Calculated properties

Task: estimate the MACE-MPA-0 (machine-learned potential) result for BaMgPdCd [R3m].
Answer: second-order elastic constant C$_{44}$ 13.87 GPa, ν (Hill average) 0.286, polycrystalline longitudinal sound velocity 3.128 km s⁻¹, isotropic aggregate V$_{S}$ 1.711 km s⁻¹ and Debye temperature Θ$_{D}$ from the average sound velocity 184.7 K

Task: estimate the PBEsol result for the Mg-Au-Pt-Al compound MgAuPtAl [F$\bar{4}$3m].
Answer: second-order elastic constant C$_{44}$ 66.94 GPa, polarization-averaged intraband plasma energy 8.066 eV, (ρλ)_avg over directions 8.854 10⁻¹⁶ Ω m² and ν (Hill average) 0.385

Q: What does MACE-MPA-0 (machine-learned potential) give for MoZrCrRu [P4mm]?
A: The second-order elastic constant C$_{44}$ is 51.98 GPa, the ν (Hill average) is 0.359, the polycrystalline longitudinal sound velocity is 5.569 km s⁻¹, the isotropic aggregate V$_{S}$ is 2.613 km s⁻¹ and the Debye temperature Θ$_{D}$ from the average sound velocity is 350.6 K.

Task: estimate the r²SCAN result for ZrAuGa [F-43m].
Answer: second-order elastic constant C$_{44}$ 69.56 GPa, ν (Hill average) 0.315, polycrystalline longitudinal sound velocity 4.568 km s⁻¹, isotropic aggregate V$_{S}$ 2.373 km s⁻¹ and Debye temperature Θ$_{D}$ from the average sound velocity 289.0 K

Task: estimate the PET-OMat-S (machine-learned potential) result for AgCu$_{2}$InS$_{4}$ (silver copper indium sulfide) [I$\bar{4}$2m].
Answer: second-order elastic constant C$_{44}$ 22.68 GPa and ν (Hill average) 0.395

Task: estimate the SevenNet-l3i5 (machine-learned potential) result for AuIrO$_{2}$ (gold iridium oxide) [P6$_{3}$/mmc].
Answer: second-order elastic constant C$_{44}$ 28.99 GPa, ν (Hill average) 0.419, polycrystalline longitudinal sound velocity 4.412 km s⁻¹, isotropic aggregate V$_{S}$ 1.649 km s⁻¹ and Debye temperature Θ$_{D}$ from the average sound velocity 231.6 K

Task: estimate the SevenNet-l3i5 (machine-learned potential) result for the Y-Lu-Zr compound YLuZr [P3m1].
Answer: second-order elastic constant C$_{44}$ 16.30 GPa, ν (Hill average) 0.371, polycrystalline longitudinal sound velocity 3.633 km s⁻¹, isotropic aggregate V$_{S}$ 1.647 km s⁻¹ and Debye temperature Θ$_{D}$ from the average sound velocity 182.3 K

Q: What does HSE06 give for the Mg-Gd-Cu compound MgGdCu$_{2}$ [Fm$\bar{3}$m]?
A: The second-order elastic constant C$_{44}$ is 22.34 GPa, the highest spin moment of any atom is 7.277 μ_B, the ν (Hill average) is 0.335, the polycrystalline longitudinal sound velocity is 3.799 km s⁻¹, the isotropic aggregate V$_{S}$ is 1.891 km s⁻¹ and the Debye temperature Θ$_{D}$ from the average sound velocity is 236.1 K.

Q: What does PET-MAD-S 1.6+D3(BJ) (machine-learned potential) give for CdGeSe$_{4}$Zn [I$\bar{4}$]?
A: The second-order elastic constant C$_{44}$ is 23.12 GPa, the ν (Hill average) is 0.290, the polycrystalline longitudinal sound velocity is 3.573 km s⁻¹, the isotropic aggregate V$_{S}$ is 1.942 km s⁻¹ and the Debye temperature Θ$_{D}$ from the average sound velocity is 220.4 K.

Task: estimate the Stillinger-Weber (force field) result for ordered Hg$_{0.25}$Zn$_{0.75}$S$_{0.25}$Se$_{0.75}$ [P3m1].
Answer: second-order elastic constant C$_{44}$ 25.26 GPa, ν (Hill average) 0.325, polycrystalline longitudinal sound velocity 4.133 km s⁻¹, isotropic aggregate V$_{S}$ 2.106 km s⁻¹ and Debye temperature Θ$_{D}$ from the average sound velocity 246.0 K

Q: What does LDA give for Hf$_{3}$SeTe$_{2}$ [R32]?
A: The second-order elastic constant C$_{44}$ is 125.6 GPa, the ν (Hill average) is 0.260, the polycrystalline longitudinal sound velocity is 4.402 km s⁻¹, the isotropic aggregate V$_{S}$ is 2.506 km s⁻¹ and the Debye temperature Θ$_{D}$ from the average sound velocity is 300.7 K.

Task: estimate the PET-OMAD-S (machine-learned potential) result for BeCu$_{2}$GeSe$_{4}$ [I$\bar{4}$2m].
Answer: second-order elastic constant C$_{44}$ 47.31 GPa, highest zone-center phonon frequency of the computed cell 501.5 cm^-1, ν (Hill average) 0.294, polycrystalline longitudinal sound velocity 4.593 km s⁻¹, isotropic aggregate V$_{S}$ 2.480 km s⁻¹ and Debye temperature Θ$_{D}$ from the average sound velocity 303.9 K

Task: estimate the HSE06 result for the Ca-Mg-Ag-Y compound CaMgAgY [F$\bar{4}$3m].
Answer: second-order elastic constant C$_{44}$ 26.85 GPa, ν (Hill average) 0.292, polycrystalline longitudinal sound velocity 4.035 km s⁻¹, isotropic aggregate V$_{S}$ 2.187 km s⁻¹ and Debye temperature Θ$_{D}$ from the average sound velocity 242.7 K

Task: estimate the SevenNet-0 (machine-learned potential) result for KLiSe [P-6m2].
Answer: second-order elastic constant C$_{44}$ 10.04 GPa, ν (Hill average) 0.235, polycrystalline longitudinal sound velocity 3.934 km s⁻¹, isotropic aggregate V$_{S}$ 2.316 km s⁻¹ and Debye temperature Θ$_{D}$ from the average sound velocity 256.5 K

Q: What does PET-MAD-S 1.6 (machine-learned potential) give for CaSn$_{2}$S$_{3}$ (calcium tin sulfide) [P$\bar{3}$m1]?
A: The second-order elastic constant C$_{44}$ is 45.03 GPa, the ν (Hill average) is 0.272, the polycrystalline longitudinal sound velocity is 4.894 km s⁻¹, the isotropic aggregate V$_{S}$ is 2.739 km s⁻¹ and the Debye temperature Θ$_{D}$ from the average sound velocity is 312.6 K.

Task: estimate the rVV10 result for Cu$_{2}$I$_{6}$Te [R$\bar{3}$].
Answer: second-order elastic constant C$_{44}$ 5.52 GPa, highest zone-center phonon frequency of the computed cell 173.6 cm^-1 and ν (Hill average) 0.312

Q: What does PET-OMAD-S (machine-learned potential) give for Ti4C [I41/amd]?
A: The second-order elastic constant C$_{44}$ is 44.97 GPa and the ν (Hill average) is 0.315.

Task: estimate the PET-MAD-S 1.6 (machine-learned potential) result for Ta$_{2}$MoAlN$_{2}$ (tantalum molybdenum aluminum nitride) [P4/nmm].
Answer: second-order elastic constant C$_{44}$ 129.0 GPa, ν (Hill average) 0.284, polycrystalline longitudinal sound velocity 5.746 km s⁻¹, isotropic aggregate V$_{S}$ 3.154 km s⁻¹ and Debye temperature Θ$_{D}$ from the average sound velocity 454.3 K

Q: What does PET-MAD-S 1.6 (machine-learned potential) give for ordered Sn$_{0.25}$Ge$_{1.75}$Pb [P3m1]?
A: The second-order elastic constant C$_{44}$ is 18.66 GPa, the ν (Hill average) is 0.305, the polycrystalline longitudinal sound velocity is 3.364 km s⁻¹, the isotropic aggregate V$_{S}$ is 1.782 km s⁻¹ and the Debye temperature Θ$_{D}$ from the average sound velocity is 190.5 K.

Q: What does HSEsol give for the Pt-Ir-Cu compound PtIr$_{2}$Cu [P4/mmm]?
A: The second-order elastic constant C$_{44}$ is 179.2 GPa, the ν (Hill average) is 0.316, the polycrystalline longitudinal sound velocity is 4.850 km s⁻¹, the isotropic aggregate V$_{S}$ is 2.518 km s⁻¹ and the Debye temperature Θ$_{D}$ from the average sound velocity is 352.7 K.

Q: What does PET-OMat-S (machine-learned potential) give for ordered Mg$_{0.2}$Zn$_{0.8}$Se$_{0.4}$Te$_{0.6}$ [R3m]?
A: The second-order elastic constant C$_{44}$ is 16.53 GPa, the ν (Hill average) is 0.299, the polycrystalline longitudinal sound velocity is 3.771 km s⁻¹, the isotropic aggregate V$_{S}$ is 2.018 km s⁻¹ and the Debye temperature Θ$_{D}$ from the average sound velocity is 220.8 K.

Task: estimate the PET-MAD-S 1.6 (machine-learned potential) result for N$_{2}$OTi$_{2}$ [I4/mmm].
Answer: second-order elastic constant C$_{44}$ 29.09 GPa and ν (Hill average) 0.371

Task: estimate the SevenNet-l3i5 (machine-learned potential) result for ordered ZnGa$_{1.5}$Al$_{0.5}$O$_{4}$ [R$\bar{3}$m].
Answer: second-order elastic constant C$_{44}$ 66.72 GPa, ν (Hill average) 0.308, polycrystalline longitudinal sound velocity 7.020 km s⁻¹, isotropic aggregate V$_{S}$ 3.695 km s⁻¹ and Debye temperature Θ$_{D}$ from the average sound velocity 561.1 K

Task: estimate the PBEsol result for AgAs$_{2}$Ga$_{3}$Te$_{2}$ [P$\bar{4}$m2].
Answer: second-order elastic constant C$_{44}$ 28.32 GPa, ν (Hill average) 0.319, polycrystalline longitudinal sound velocity 3.936 km s⁻¹, isotropic aggregate V$_{S}$ 2.029 km s⁻¹ and Debye temperature Θ$_{D}$ from the average sound velocity 227.9 K